Calculated properties

PBEsol gives TaWRu3Co3 (P4mm) (-1.5% biaxial strain in the (001) plane) a density of states N(E) averaged over approximately E<sub>F</sub> ± 0.2 eV of 0.835 states/eV per atom, an E(ε) − E(0) of 7.938 meV atom⁻¹ and an average of the two in-plane principal stresses (tension taken as positive) of -6.831 GPa. PBE predicts that MnMoCN (P-6m2) has a net magnetization of 0.58 μ_B/atom. vdW-DF-cx predicts that monoclinic Ta<sub>2</sub>VMn (P2/m, monoclinic) ((001) in-plane biaxial strain of -1%) has a density of states N(E) averaged over approximately E<sub>F</sub> ± 0.2 eV of 0.950 states/eV per atom, an avg. Fermi velocity v<sub>F</sub> of 3.837 10⁵ m/s, an E(ε) − E(0) of 2.882 meV atom⁻¹ and an average of the two in-plane principal stresses (tension taken as positive) of -2.887 GPa. SevenNet-l3i5 (machine-learned potential) predicts that cubic LiRuY<sub>2</sub> (Fm-3m, cubic) has a formation energy from the elements of -0.28 eV per atom. PET-MAD-S 1.6 (machine-learned potential) gives Al3PAs2 (P3m1) a K<sub>0</sub> of 71 GPa. PET-OMat-S (machine-learned potential) predicts that trigonal SiGe (P-3m1, trigonal) ((11-20) in-plane biaxial strain of +1.6%) has an E(ε) − E(0) of 5.793 meV atom⁻¹ and an average of the two in-plane principal stresses (tension taken as positive) of 2.601 GPa. PBEsol predicts that tetragonal In<sub>2</sub>SbAs (P-4m2, tetragonal) has an atomic volume of 31.4 Å³/atom. LDA predicts that rhombohedral GeBiSbSe<sub>4</sub> (R3m, rhombohedral) has an atomic volume of 25.5 Å³/atom. PBE gives tetragonal NiRu (P4/mmm, tetragonal) a formation energy from the elements of 0.15 eV per atom. SevenNet-0 (machine-learned potential) gives cubic SrHfO<sub>3</sub> (Pm-3m, cubic) (-0.8% uniaxial strain parallel to [110]) an atomic volume of 14.2 Å³/atom. LDA gives trigonal TiMoN<sub>2</sub> (P-3m1, trigonal) (at the lattice parameters of ZrMoN<sub>2</sub>) a density of states N(E) averaged over approximately E<sub>F</sub> ± 0.2 eV of 0.320 states/eV per atom and an avg. Fermi velocity v<sub>F</sub> of 3.122 10⁵ m/s. rev-vdW-DF2 predicts that trigonal GaCCl (P-3m1, trigonal) has an atomic volume of 15.5 Å³/atom. PBE gives 211 MAX phase Nb<sub>2</sub>AlC a density of states N(E) averaged over approximately E<sub>F</sub> ± 0.2 eV of 0.404 states/eV per atom. r²SCAN predicts that Al2BP3 (P3m1) has an atomic volume of 17.6 Å³/atom. PBE gives orthorhombic MoMn<sub>4</sub>SiC (Cmc2<sub>1</sub>, orthorhombic) a cell length a of 10.16 Å, a unit cell dimension b of 8.040 Å and a unit-cell edge length c of 7.626 Å. PBEsol gives orthorhombic Hf<sub>2</sub>TiO<sub>6</sub> (Immm, orthorhombic) (at the lattice parameters of Hf<sub>2</sub>ZrO<sub>6</sub>) a lowest zone-centre optic mode frequency (negative when imaginary) of -216.8 cm⁻¹.